Within r²SCAN, Ni<sub>3</sub>AgInBi (P-6m2, No. 187) is found to have a ρ<sub>calc</sub> of 10.38 g/cm3, a mean nearest-neighbour (NN) spacing of 2.578 angstrom, a unit cell dimension a of 4.546 angstrom, a cell length c of 5.436 angstrom and an avg. NN distance at the Ag site (11 neighbors) of 2.852 angstrom.
Ba6SiGeO2 (I-42m) was studied in HSE, where its calculated energy gap equals 0.37 eV.
Within SevenNet-l3i5 (machine-learned potential), Ag<sub>3</sub>VS<sub>3</sub>Te (R3m, No. 160) is found to have a V/N of 28.6 Å^3/atom.
C4H6O2Te2 (P-1) was studied in r2SCAN+D3(BJ), where its ρ<sub>calc</sub> equals 3.088 g/cm3, its mean nearest-neighbour (NN) spacing equals 1.256 angstrom, its unit cell dimension a equals 5.901 angstrom, its unit cell dimension b equals 6.112 angstrom, its cell length c equals 10.72 angstrom and its mean radius of the first coordination shell around the tellurium site equals 2.182 angstrom.
Within GGA-PBEsol, AlBPSb (Pm, No. 6) ((001) plane strained biaxially by -3%, remaining dimensions unchanged) (remark: doubtful: the k-mesh, or the interpolation on it, may be too coarse) is found to have a density of states N(E) averaged over approximately E<sub>F</sub> ± 0.2 eV of 0.194 states/eV per atom.
KCO2H (Cmcm) (-2% biaxial strain in the (100) plane) was studied in r²SCAN (remark: doubtful), where its directionally averaged hole effective mass (harmonic mean) equals 3.055 m_0.
Zr3Se2 (I4/mmm) (at 4.5 GPa) was studied in r2SCAN+D3(BJ)-ATM, where its V/N equals 20.4 Å^3/atom.
Within HSEsol+SOC, Au<sub>8</sub>In<sub>2</sub>SnPbSb<sub>4</sub> (Cmmm, No. 65) (sheared by +1.5% between the [100] and [010] axes) is found to have a density of states N(E) averaged over approximately E<sub>F</sub> ± 0.4 eV of 0.374 states/eV per atom.
MnZn<sub>3</sub>Te<sub>2</sub>Se<sub>2</sub> (Cmm2, No. 35) (fixed MnNi<sub>3</sub>Te<sub>2</sub>Se<sub>2</sub> cell) was studied in SevenNet-l3i5 (machine-learned potential), where its shear modulus (VRH average) equals 23.33 GPa, its Young's modulus (Voigt–Reuss–Hill average) equals 59.04 GPa, its Poisson's ratio (Hill) equals 0.265, its polycrystalline P-wave velocity equals 3.281 km s⁻¹, its transverse wave speed c<sub>T</sub> in a polycrystalline solid equals 1.854 km s⁻¹ and its Debye temperature from elastic constants equals 225.0 K.
Ti<sub>6</sub>Ga<sub>2</sub>O (Fm-3m, No. 225) was studied in MACE-MPA-0 (machine-learned potential), where its lowest optical-branch frequency at the BZ center (negative for an imaginary mode) equals 100.1 cm-1.
CaMn<sub>2</sub>O<sub>5</sub> (Pmmn, No. 59) (uniaxial strain ε = +3% along [001]) was studied in rMGGAC, where its net spin moment equals 0.00 Bohr magnetons per atom.
Within HSE, Ag<sub>3</sub>In<sub>5</sub> (Cm, No. 8) is found to have a formation energy of 0.01 eV atom⁻¹.
Within SOGGA, ordered Mg<sub>0.5</sub>Zn<sub>0.5</sub>Rh<sub>2</sub>Ga (P4/mmm, No. 123) (ordered P4/mmm structure with 33% unlike-atom pairs) is found to have a density of states N(E) averaged over approximately E<sub>F</sub> ± 0.4 eV of 0.322 states/eV per atom.
MoZn12 (Im-3) was studied in GGA-PBEsol, where its V/N equals 14.9 Å^3/atom.
Within AM05, CrOF<sub>2</sub> (C2/c, No. 15) is found to have a calculated energy gap of 0.00 eV.
Within r²SCAN, Zr<sub>5</sub>W<sub>3</sub> (P4/mmm, No. 123) is found to have a density of states N(E) averaged over approximately E<sub>F</sub> ± 0.2 eV of 1.359 states/eV per atom.
Within HSE, RuCo2Ni2Al5 (R3m) is found to have a density of states N(E) averaged over approximately E<sub>F</sub> ± 0.2 eV of 0.168 states/eV per atom, a spin polarization near E<sub>F</sub> of 12.53 % and a max. atomic spin moment m<sub>s</sub> of 1.464 μ_B.
Pb<sub>3</sub>ZrTi<sub>2</sub>O<sub>9</sub> (Cm, No. 8) was studied in GGA-PBEsol (remark: doubtful), where its electron band mass equals 0.83 m_0.
Within vdW-DF-C09, Ni<sub>4</sub>AuIn (C2/m, No. 12) (fixed Pd<sub>4</sub>AuIn cell) is found to have a density of states N(E) averaged over approximately E<sub>F</sub> ± 0.2 eV of 1.794 states/eV per atom, a spin polarization near E<sub>F</sub> of -57.61 % and a max. atomic spin moment m<sub>s</sub> of 0.349 μ_B.
ordered WS<sub>1.5</sub>Se<sub>0.5</sub> (R3m, No. 160) (biaxial ε<sub>∥</sub> = -2.4%, (0001) plane) was studied in r2SCAN+D3(BJ), where its V/N equals 17.9 Å^3/atom.
Within GGA-PBEsol, GdCuGe (P63/mmc) is found to have a unit cell dimension a of 4.193 angstrom, a cell length c of 7.457 angstrom, a ρ<sub>calc</sub> of 8.581 g/cm3 and a mean nearest-neighbour (NN) spacing of 2.633 angstrom.
ScMnCu<sub>2</sub> (P4/mmm, No. 123) was studied in MACE-MPA-0 (machine-learned potential) (remark: doubtful: it relaxed to a cell whose proportions differ from the given one's by over 8%), where its shear modulus (VRH average) equals 31.13 GPa, its Young's modulus (Voigt–Reuss–Hill average) equals 84.00 GPa, its stiffness matrix element C11 equals 137.4 GPa, its stiffness matrix element C12 equals 44.92 GPa, its stiffness matrix element C13 equals 99.38 GPa and its stiffness matrix element C33 equals 125.3 GPa.
Al<sub>6</sub>Te<sub>2</sub>S (C2/m, No. 12) (fixed Sc<sub>6</sub>Te<sub>2</sub>S cell) was studied in GGA-PBEsol, where its density of states N(E) averaged over approximately E<sub>F</sub> ± 0.2 eV equals 0.383 states/eV per atom.
Within r2SCAN0, Ge<sub>6</sub>SnTe<sub>8</sub> (R-3, No. 148) is found to have a calculated energy gap of 0.91 eV.